First-principles data

SCC-DFTB (tight binding) run on Si finished: G_Hill = 61.96 GPa, aggregate Young's modulus Y (VRH) = 153.4 GPa, total energy with respect to the Cmcm structure = -129.1 meV per atom, isotropic Poisson ratio (VRH) = 0.238, empirical Vickers hardness estimate = 9.355 GPa [observed: shear modulus 64.1 GPa, Young's modulus 162 GPa, Poisson's ratio 0.27 (single crystal, in (100) plane), Knoop hardness 1150 kgf/mm², or 11.28 GPa (cubic, 298 K)]
PET-OMat-S (machine-learned potential) run on GaAlBN3 in P3m1 finished: G_Hill = 85.81 GPa, aggregate Young's modulus Y (VRH) = 226.9 GPa, C11 = 306.8 GPa, C12 = 196.2 GPa, C13 = 98.06 GPa, C33 = 530.2 GPa
PBE+D3(BJ) run on cadmium tin oxide CdSnO2 in I4mm, #107 finished: G_Hill = 17.79 GPa, aggregate Young's modulus Y (VRH) = 49.72 GPa, C11 = 91.62 GPa, C12 = 89.68 GPa, C13 = 51.32 GPa
PET-MAD-S 1.6 (machine-learned potential) run on Al5P4As in R3m, #160 finished: G_Hill = 45.97 GPa, aggregate Young's modulus Y (VRH) = 115.1 GPa, C11 = 147.4 GPa, C12 = 46.69 GPa, C13 = 37.08 GPa, C33 = 158.3 GPa
GGA-PBEsol run on CdZnSSe in P3m1, #156, using the HgZnSSe cell parameters finished: G_Hill = 21.80 GPa, aggregate Young's modulus Y (VRH) = 58.24 GPa, C11 = 88.19 GPa, C12 = 45.93 GPa, C13 = 39.03 GPa
CHGNet 0.3.0 (machine-learned potential) run on B2 HfRu in Pm-3m, #221 finished: G_Hill = 20.27 GPa, aggregate Young's modulus Y (VRH) = 58.87 GPa, C11 = 230.8 GPa, C12 = 194.2 GPa, C44 = 21.71 GPa, isotropic Poisson ratio (VRH) = 0.453
GGA-PBEsol run on Ge7Sn in P3m1, #156 finished: G_Hill = 38.41 GPa, aggregate Young's modulus Y (VRH) = 95.59 GPa, C11 = 115.5 GPa, C12 = 40.12 GPa, C13 = 28.54 GPa, C33 = 135.7 GPa
PET-OMat-S (machine-learned potential) run on Al3PAs2 in Imm2, #44 finished: G_Hill = 41.68 GPa, aggregate Young's modulus Y (VRH) = 104.8 GPa